Simulation summary

[RPBE//r2SCAN+rVV10] Ti(0001) with 0.8 I/nm² on the terrace, etch step *TiI3 + *I → TiI4(g) (the Ti is an adatom, and takes I from the terrace), 1.19 nm² supercell (remark: not checked against measurements; its electronic state is in doubt; r2SCAN+rVV10's magnetism here may be an artefact): activation barrier = 0.42 eV, reverse barrier (from the adsorbed products) = 0.03 eV, overall barrier (largest rise from any state to a later one, desorption included) = 4.54 eV
[HISS] ordered Hf0.5Zr0.5O2 in Pc, substitutional Rh on the Hf site, N↑ − N↓ equivalent to 1 μB at q = -2 and 0 μB at q = -3, higher-lying local minimum at q = -3 (remark: a lower electronic state was found; such values missed their lab check): vertical photoionization energy (electron release from charge -3) = 2.41 eV
[r2SCAN+rVV10] Sr-substituted m-phase ZrO2 (P21/c) with a Sr cation fraction of 6.25% and a compensating O-vacancy fraction of 3.12%, in-plane lattice fixed to the polar phase's (001) plane at 0% biaxial strain, most stable orientation of this phase, one Zr30Sr2O62 special quasirandom structure: mean in-plane stress (positive if tensile) = -0.9 GPa
[r2SCAN ΔSCF] zinc-blende GaP in F-43m, Mg on Ga's site next to a vacancy of P, charge -2, atom: P with 3 Ga at 2.32 to 2.34 Å and 1 Mg at 2.52 Å, 2.5 Å from the defect (remark: such values missed their lab check, which had only other elements; one k-point can split like atoms by about 0.3 eV): core-level P 2p binding-energy shift (relative to the perfect crystal) = -1.07 eV, initial-state part of the P 2p shift (relative to the perfect crystal) = -1.11 eV, final-state (screening) part of the P 2p shift (relative to the perfect crystal) = 0.04 eV
[ωB97M-V/SMD//B3LYP-D4] the second intermediate in the aqueous cleavage of the Si-F bond of Si(SiH3)3-F (a cluster model of silicon after a halogen's etch) by water, 4 further explicit waters, in pure water, associative path; at this point: adduct: Si-F Wiberg bond order (bond to the leaving group) = 0.27, intrinsic atomic orbital charge on the central Si = 0.56 e, intrinsic atomic orbital charge on the leaving F = -0.67 e, Si-O Wiberg bond order (new bond) = 0.53
[rev-vdW-DF2] adsorbate-free Ir(111), band of the bend of IrH bonded to 9 Ir (2 modes per cell) at the reacting site before the step Cl* + H* → HCl (earlier: HCl dissociates at a bond to H), 1.0 nm² surface cell (remark: such values missed their lab check in r2SCAN+rVV10): harmonic wavenumber (intensity-weighted mean) = 426 cm-1
[HSE] dangling bond on a Ga atom bonded to three N, with S added, near the interface of Si3N4 on the polar orientations of GaN, distance from interface 1 0.6 Å, within GaN, (0001) Ga-face in contact with Si3N4 (remark: one site in one model; the passivant also bonds to other atoms): net spin moment (charge state 0) = 1 μB, length of the S atom's shortest bond, to Ga (charge state 0) = 2.197 Å, intrinsic atomic orbital (IAO) charge of the S atom (charge state 0) = -0.08 e, largest Hirshfeld spin of one atom, on S (charge state 0) = 0.57 μB
[r²SCAN] Co substituting for Ru at the Σ9 (221)[1-10] symmetric tilt grain boundary in CsCl-type RuAl, energetically preferred site, 0.80 nm² of boundary area per solute atom: shortest Co-Al distance from the solute = 2.59 Å, shortest Co-Ru distance from the solute = 2.69 Å, Bader charge of the Co solute = -0.30 e, Hirshfeld magnetic moment of the Co solute = 1.75 μB, Voronoi volume of the Co solute = 14.2 Å³
[r2SCAN+rVV10//rev-vdW-DF2] loss of one H atom from adsorbed CH3CHCH2 to the surface, forming CH3CCH2* and H*, on Al-terminated Ni2Al3(10-11) (remark: not checked against measurements): reaction energy (each species adsorbed separately) = 0.35 eV
[r²SCAN] alpha-quartz SiO2 in P3221, C on Si's site next to interstitial Li, in its lowest form at each charge (remark: not checked against measurements): lowest principal value of the elastic dipole (positive if it expands the crystal) (charge +1, Fermi level at the valence band top) = -9.5 eV, middle principal value of the elastic dipole (positive if it expands the crystal) (charge +1, Fermi level at the valence band top) = -5.7 eV, highest principal value of the elastic dipole (positive if it expands the crystal) (charge +1, Fermi level at the valence band top) = -2.9 eV
[r²SCAN] amorphous 1:1:4 indium-gallium-zinc oxide, O atom (bonded to 3 Zn; to 1 In and 3 Zn without the defect; 3.40 Å from the defect) at an O vacancy with one H 3.6 Å away (charge -1; as H on metal; the missing O was bonded to 2 In and 2 Zn; the metals nearest to the vacant site are In at 1.8 Å, In at 2.1 Å, Zn at 2.3 Å, Zn at 2.4 Å and In at 3.5 Å) (remark: such values missed their lab check; a learned potential made the glass; it may ionize in a larger cell; metals trap two of the electrons, and in HSE06 such forms are almost never as stable as charge +1): quadrupole coupling C_Q of ¹⁷O = 2.96 MHz, field-gradient asymmetry η = 0.88
[r2SCAN with semicore states] amorphous In-Ga mixed oxide with a molar In-to-Ga ratio of 1:2, O atom (bonded to 1 In and 2 Ga at 1.84 to 2.30 Å), melt-quench model no. 6, without defects (remark: such values missed their lab check; a learned potential made the glass): quadrupole coupling C_Q of ¹⁷O = 4.61 MHz
[GGA-PBEsol] β-Si3N4(0001) covered with NH2 (6.0 nm⁻²) and NH (6.0 nm⁻²), band of the Si-N stretch of NH2 bonded to Si (mixed with the motion of the slab's own bonds; rock of NH2 bonded to Si; 5 modes per cell) at the reacting site after the step N-H* + HfI4 → N-HfI3* + HI, 1.5 nm² surface cell (remark: such values missed their lab check in r2SCAN+rVV10; the product may have lower forms): harmonic wavenumber (intensity-weighted mean) = 835 cm-1
[LDA] Pca2₁ Hf0.75Zr0.25O2 with 3.12% Ca on cation sites, compensated by vacancies on 1.56% of O sites, fully relaxed, one Hf23Zr8CaO63 special quasirandom structure (SQS), single-domain, x_1 along the long axis and x_3 along P, with P referenced to fluorite (remark: not checked against measurements): elastic constant C44 = 89 GPa, elastic constant C55 = 91 GPa, elastic constant C66 = 127 GPa
[r2SCAN-D4//ωB97X-D3(BJ)] reactant complex of the gas-phase abstraction Ir(Me-amd)(CO)2 + NH2 → Ir(CH3NC(CH2)NCH3)(CO)2 + NH3, doublet; Me-amd: N,N'-dimethylacetamidinate (remark: not checked against measurements): enthalpy at 298 K relative to the separated reactants = -18.8 kJ/mol
[HSE06-D3(BJ)//r2SCAN+rVV10] α-AlF3(01-12), six-coordinated site, reaction Al(hfac)* + F* + Hhfac(g) → Al(hfac)2* + HF(g) at a top Al atom (originally bonded to 6 F), 1.92 nm² supercell (remark: not checked against measurements; a state may be metastable): reaction energy of the ligand's uptake = 0.47 eV